First-principles data

Formula	Symmetry	System	Method	Remark	Result
Mo<sub>4</sub>SSe<sub>7</sub>	No. 8	+1.6% uniaxial strain along [010], other dimensions held	GFN1-xTB (tight binding)	doubtful: it relaxed to a cell whose proportions differ from the given one's by over 8%	hole mass (harmonic mean over directions) 1.248 m_e; energy relative to the unstrained cell 1.980 meV/atom; uniaxial stress, positive in tension 1.940 GPa
MgGaAlO4	Imma	-	DFT-PBEsol	-	hole mass (harmonic mean over directions) 1.633 m_e
Mg<sub>3</sub>GeO<sub>4</sub>	No. 65	-	DFT (LDA)	doubtful	hole mass (harmonic mean over directions) 1.180 m_e
Ta<sub>2</sub>SrBa<sub>3</sub>O<sub>9</sub>	No. 194	-2.4% biaxial strain in the (10-10) plane	DFT-PBEsol	-	hole mass (harmonic mean over directions) 2.691 m_e; energy relative to the unstrained cell 10.08 meV/atom; mean in-plane stress, positive in tension -3.957 GPa
WO3	P4/nmm	-0.5% biaxial strain in the (100) plane	DFT (r2SCAN)	doubtful	hole mass (harmonic mean over directions) 1.627 m_e
MgGe2O3	P4mm	-	rev-vdW-DF2	-	hole mass (harmonic mean over directions) 1.319 m_e
W<sub>3</sub>S<sub>5</sub>Se	-	two-dimensional (2D) nanosheet, +2.25% uniaxial strain along a shortest lattice vector, other dimensions held	DFT-PBEsol	doubtful	hole mass (harmonic mean over directions) 0.405 m_e
AlGaCu<sub>2</sub>O<sub>4</sub>	No. 12	-	DFT (LDA)	doubtful	hole mass (harmonic mean over directions) 1.011 m_e
Zn<sub>2</sub>Mg<sub>3</sub>S<sub>5</sub>	No. 139	-	DFT-PBEsol	doubtful	hole mass (harmonic mean over directions) 0.638 m_e
Sc2InGaS6	Cm	-1% biaxial strain in the (001) plane	DFT-PBEsol	-	hole mass (harmonic mean over directions) 0.629 m_e; energy relative to the unstrained cell 1.313 meV/atom; mean in-plane stress, positive in tension -0.918 GPa
RbLaS2	R-3m	-	DFT-PBEsol	-	hole mass (harmonic mean over directions) 0.747 m_e
InSc<sub>4</sub>BAs<sub>6</sub>	No. 156	-	DFT-PBEsol	-	hole mass (harmonic mean over directions) 0.394 m_e
YLaH<sub>6</sub>O<sub>6</sub>	No. 174	+2.4% biaxial strain in the (0001) plane, other dimensions held	MS2	-	hole mass (harmonic mean over directions) 1.091 m_e; energy relative to the unstrained cell 3.332 meV/atom; mean in-plane stress, positive in tension 3.013 GPa
sodium lanthanum titanate (NaLaTi<sub>2</sub>O<sub>6</sub>)	No. 123	-	DFT-PBE	doubtful	hole mass (harmonic mean over directions) 1.268 m_e
SnGe<sub>3</sub>SSe<sub>3</sub>	No. 6	+3% uniaxial strain along [001]	rev-vdW-DF2	-	hole mass (harmonic mean over directions) 0.286 m_e; energy relative to the unstrained cell 2.986 meV/atom; uniaxial stress, positive in tension 1.328 GPa
Li6ZnS4	P63mc	-	DFT (r2SCAN)	-	hole mass (harmonic mean over directions) 0.745 m_e
HfSnO<sub>2</sub>S	No. 123	at 6 GPa	DFT-PBEsol	-	hole mass (harmonic mean over directions) 0.096 m_e
GeSi<sub>2</sub>O<sub>6</sub>	No. 21	+2% biaxial strain in the (100) plane	DFT (LDA)	doubtful	hole mass (harmonic mean over directions) 2.720 m_e
Ta2O5	Cm	+4.5% uniaxial strain along [001]	DFT-PBEsol	-	hole mass (harmonic mean over directions) 2.460 m_e
CaSrSn2O6	P4/mmm	-	SCAN	doubtful	hole mass (harmonic mean over directions) 1.032 m_e
TiPb<sub>9</sub>O<sub>11</sub>	No. 75	-2.25% biaxial strain in the (001) plane, other dimensions held	DFT (LDA)	-	hole mass (harmonic mean over directions) 1.445 m_e
ZrGeSi<sub>2</sub>O<sub>8</sub>	No. 5	-	revPBE	doubtful	hole mass (harmonic mean over directions) 3.191 m_e
NaBrF	I4/mmm	-	DFT (LDA)	-	hole mass (harmonic mean over directions) 1.038 m_e
Sn<sub>3</sub>SO<sub>6</sub>	No. 11	-	DFT (LDA)	doubtful	hole mass (harmonic mean over directions) 1.497 m_e